First-principles data

crystal  space group  system  theory  lattice constant a [Å]  lattice constant b [Å]  lattice constant c [Å]  density [g/cm³]  mean distance to the nearest neighbour [Å]  shortest distance from Cu to its first shell of neighbours [Å]  lab value
Cu₂CoSnS₄  Fmm2, #42  +2% isotropic strain within the (001) plane  DFT (PBEsol)  7.678  7.710  10.19  4.769  2.261  2.266  unstrained Cu2CoSnS4 (tetragonal, I-42m): density 4.577 g/cm³ (calculated from lattice parameters, X-ray)